r2SCAN meta-GGA predicts that triclinic barium hexatitanate [P-1, #2] has a m_e* at 8° from b of 3.3 m0, a m_n* at 27° to the bc-plane normal of 6.8 m0 and an effective electron mass at 18° to the ab-plane normal of 14 m0.